DFT results

| formula | functional | valence offset (film less substrate) [eV] | conduction offset (film less substrate) [eV] | experiment |
|---|---|---|---|---|
| YF3 (101)/BiO2 (111) junction | r²SCAN+rVV10 with HSE06 band edges | -2.71 | 5.29 | - |
| SrHfO3 (101)/FeP2 (101) junction, lattice match 2 | r²SCAN+rVV10 with HSE06 band edges | -2.51 | 1.62 | - |
| Fm-3m LiF(100) on P-43m Cu3VSe4(100) | r²SCAN+rVV10 with HSE06 band edges | -4.81 | 5.34 | - |
| cubic CdSe (110)/PbS (110) junction, lattice match 3 | r²SCAN+rVV10 with HSE06 band edges | -0.741 | 0.206 | - |
| LiF (100)/NaCl (100) junction, lattice match 2 | r²SCAN+rVV10 with HSE06 band edges | -2.12 | 3.05 | - |
| P4/nmm SnO(001) on Pm-3m LaAlO3(100) | r²SCAN+rVV10 with HSE06 band edges | 3.21 | -1.41 | - |
| RbBr (100)/K2PtCl4 (001) junction | r²SCAN+rVV10 with HSE06 band edges | -1.38 | 0.907 | - |
| Fm-3m PbF2(111) on R-3 SbI3(0001) | r²SCAN+rVV10 with HSE06 band edges | -0.849 | 2.39 | - |
| I41/amd ZrSiO4(110) on I4/mcm RbN3(101) | r²SCAN+rVV10 with HSE06 band edges | -1.59 | -0.659 | - |
| Fm-3m MgS(100) on P21/m HfS3(001) | r²SCAN+rVV10 with HSE06 band edges | 0.843 | 2.74 | - |
| tetragonal HfO2 (001)/Ge (100) junction | r²SCAN+rVV10 with HSE06 band edges | -4.65 | 0.982 | the interface of Ge with HfO2: valence band offset 3 eV (Ge's edge is the higher, film, oxide grown by MOCVD, internal photoemission), conduction band offset 2.2 eV (HfO2's edge is the higher, MBE film on nitridated Ge, internal photoemission) |
| P4/nmm BiOCl(001) on R-3m KLuS2(0001) | r²SCAN+rVV10 with HSE06 band edges | -3.19 | -3.11 | - |
| SnS2 (0001)/AlP (110) junction | r²SCAN+rVV10 with HSE06 band edges | -0.637 | -0.619 | - |
| BaF2 (110)/YF3 (010) junction, lattice match 2 | r²SCAN+rVV10 with HSE06 band edges | 0.782 | -0.696 | - |
| SrO (100)/GeAsSe (001) junction | r²SCAN+rVV10 with HSE06 band edges | 0.933 | 3.43 | - |
| NaF (100)/ZnO (10-10) junction | r²SCAN+rVV10 with HSE06 band edges | -3.07 | 3.24 | - |